Simulation summary

HSE run on α-quartz silica (#154), pair made of phosphorus incorporated on the silicon sublattice and a vacancy on the oxygen sublattice (P(Si)–V(O)), charge 0, spin 1/2, about C1 symmetry, nucleus: O with 1 P at 1.60 Å and 1 Si at 1.63 Å, 3.13 Å from the atom with the most spin finished: PAW-sphere p spin population of the atom = 0.005 electrons
HSE run on monoclinic hafnium oxide (#14), tin incorporated on the hafnium sublattice (Sn(Hf)), charge -1, spin 1/2, about C1 symmetry, nucleus: O with 2 Hf at 2.01 to 2.10 Å and 1 Sn at 2.06 Å, 2.06 Å from the atom with the most spin (remark: this charge is never the stable one) finished: PAW-sphere p spin population of the atom = 0.046 electrons
HSE run on theta-alumina, aluminum–oxygen divacancy (V(Al)–V(O)), charge +1, spin 1, on the Al site with 4 O at a mean 1.77 Å and the O site with 3 Al at a mean 1.83 Å, about C1 symmetry, nucleus: O with 3 Al at 1.79 to 1.94 Å, 4.8 Å from the atom with the most spin finished: PAW-sphere p spin population of the atom = 0.406 electrons
HSE run on monoclinic IGZO (#10), pair made of fluorine incorporated on the oxygen sublattice and lithium incorporated on the zinc sublattice (F(O)–Li(Zn)), Ga and Zn ordered in rows, charge +2, spin 1, on the O site with 3 In and 1 Zn at a mean 2.12 Å, about C1 symmetry, nucleus: O with 2 Ga at 1.86 to 2.11 Å and 2 Zn at 2.04 to 2.05 Å, 2.65 Å from the atom with the most spin finished: PAW-sphere p spin population of the atom = 0.049 electrons
HSE run on bixbyite In2O3 (Ia-3), Mg on In's site next to a vacancy of In, charge -1, spin 1/2, on the In site with 6 O at a mean 2.18 Å and the In site with 6 O at a mean 2.19 Å, about C1 symmetry, nucleus: O with 1 Mg at 2.15 Å and 3 In at 2.17 to 2.20 Å, 2.78 Å from the atom with the most spin finished: PAW-sphere p spin population of the atom = 0.014 electrons
HSE run on beta-gallium oxide, pair made of silicon incorporated on the gallium sublattice and the oxygen self-interstitial (Si(Ga)–O(i)), charge 0, spin 1/2, on the Ga site with 4 O at a mean 1.84 Å, about C1 symmetry, nucleus: O with 3 Ga at 1.84 to 1.93 Å, 2.18 Å from the atom with the most spin (remark: this charge is never the stable one) finished: PAW-sphere p spin population of the atom = 0.095 electrons
HSE run on β-silicon nitride, gold incorporated on the silicon sublattice (Au(Si)), charge -2, spin 1/2, about C1 symmetry, nucleus: N with 2 Si at 1.65 Å and 1 Au at 2.04 Å, 2.04 Å from the atom with the most spin finished: PAW-sphere p spin population of the atom = 0.051 electrons